Simulation summary

We ran r²SCAN on Li4TiAl2 [I4/mmm] and found that its net magnetic moment is 0.00 μB per atom.
When MoReTi [P-3m1, no. 164] is calculated with GGA-PBEsol, the net magnetic moment is 0.00 μB per atom.
When TaPt2 [Cmcm] is calculated with r²SCAN+rVV10, the net magnetic moment is 0.00 μB per atom.
We ran r²SCAN+rVV10 on Mg5O18Ta4Zn3 [P3, no. 143] and found that its volume is 10.7 Å³ per atom.
When CoNi2O6Te [R3, no. 146] is calculated with r²SCAN+U, the formation energy is -1.28 eV per atom.
When BeThB2O6 [P21] is calculated with r²SCAN, the static dielectric constant is 21.3.
We ran r²SCAN with independent particles and HSE06's gap, at 589 nm on Br2CaO4 [C2/m, no. 12] (gap: HSE06, wavelength: 589, thickness: 500) and found that its refractive index at 589 nm, if that lies below the direct gap is 2.08 and its birefringence at 589 nm, if that lies below the direct gap is 0.657.
We ran r²SCAN on La4O5S [P-3m1, no. 164] (temperature: 300) and found that its lattice thermal conductivity in its best direction at 300 K by the Boltzmann equation in r2SCAN is 3.22 W/(m K), its lattice thermal conductivity in its worst direction at 300 K by the Boltzmann equation in r2SCAN is 2.46 W/(m K), its ratio of the best direction's lattice thermal conductivity to the worst's at 300 K by the Boltzmann equation in r2SCAN is 1.31, its mean lattice thermal conductivity with one isotope of each element at 300 K by the Boltzmann equation in r2SCAN is 2.97 W/(m K), its mean width of the phonons, as a share of their frequency, at 300 K by the Boltzmann equation in r2SCAN is 3.5 % and its share of the lattice thermal conductivity that is tunnelling between modes at 300 K by the Boltzmann equation in r2SCAN is 9 %.
When PbS2 [I4/mcm] is calculated with r²SCAN, the mean electron effective mass is 0.20 electron masses.
When MgO6Si2Zn [C2/c, no. 15] is calculated with r²SCAN, the mean electron effective mass is 0.40 electron masses.
We ran HSE on AlO4Sb [P-42_1m, no. 113] and found that its calculated least direct gap is 3.74 eV.
When As4BrNaO6 [P6/mmm, no. 191] is calculated with r²SCAN+rVV10, the density is 4.03 g/cm³, the energy above competing phases is 38 meV/atom and the cohesive energy is 4.02 eV/atom.
We ran isotropic Eliashberg theory in PBEsol on AlPPt5 [P4/mmm, no. 123] and found that its superconducting temperature by isotropic Eliashberg theory is 0.0 K.
We ran HSE on Hf2N4Sn [Fd-3m, no. 227] and found that its calculated band gap is 0.63 eV.
When Hg7Zr [Fm-3m, no. 225] is calculated with r²SCAN, the largest atomic moment is 1.04 μB, the magnetisation is 0.12 T, the size of the spin polarisation at Fermi level is 18 % and the lead of parallel spins over the best other order is 35 meV per magnetic atom.
When I4K2OSr2 [Ibam, no. 72] (temperature: 300) is calculated with Boltzmann equation in PET-MAD, on a structure that the potential relaxed and DFT didn't, the mean lattice thermal conductivity at 300 K by the Boltzmann equation in a learned potential is 0.50 W/(m K), the lattice thermal conductivity in its best direction at 300 K by the Boltzmann equation in a learned potential is 0.85 W/(m K), the lattice thermal conductivity in its worst direction at 300 K by the Boltzmann equation in a learned potential is 0.31 W/(m K), the ratio of the best direction's lattice thermal conductivity to the worst's at 300 K by the Boltzmann equation in a learned potential is 2.80, the mean lattice thermal conductivity with one isotope of each element at 300 K by the Boltzmann equation in a learned potential is 0.50 W/(m K) and the mean width of the phonons, as a share of their frequency, at 300 K by the Boltzmann equation in a learned potential is 7.6 %.
When Ba5O6 [Cm, no. 8] is calculated with GGA-PBEsol, the largest longitudinal piezoelectric stress coefficient is 2.80 C/m², the largest longitudinal piezoelectric strain coefficient is 54.7 pC/N, the largest longitudinal piezoelectric voltage coefficient is 125.4 mV m/N, the largest piezoelectric shear coefficient is 53.6 pC/N, the hydrostatic piezoelectric coefficient is 27.2 pC/N and the largest coupling of a longitudinal thickness vibration is 28.0 %.
We ran optB86b-vdW on Al2Te5 [C2/m, no. 12] and found that its volume is 32.0 Å³ per atom.
When Sn2Sr [P6_3/mmc, no. 194] is calculated with r²SCAN, the density is 5.32 g/cm³, the energy above competing phases is 90 meV/atom, the cohesive energy is 3.29 eV/atom and the states at Fermi level is 0.26 per eV per atom.
We ran r²SCAN on BiPtS [P2_13, no. 198] and found that its density is 11.30 g/cm³, its energy above competing phases is 57 meV/atom, its cohesive energy is 4.00 eV/atom and its states at Fermi level is 0.47 per eV per atom.
We ran r²SCAN on GeHfPt [Pnma, no. 62] and found that its density is 14.75 g/cm³, its energy above competing phases is 112 meV/atom, its cohesive energy is 6.29 eV/atom and its states at Fermi level is 0.05 per eV per atom.
When Na2Sn2O3 [I213] is calculated with r²SCAN, the volume is 16.5 Å³ per atom.
We ran r²SCAN on CaNi5 [P6/mmm, no. 191] and found that its density is 6.90 g/cm³, its energy above competing phases is 1 meV/atom, its cohesive energy is 4.30 eV/atom and its states at Fermi level is 0.87 per eV per atom. In experiments on it, the density is 6.5 g/cm³.
When HgB2Te4 [I-4] is calculated with r²SCAN, the formation energy is 0.15 eV per atom.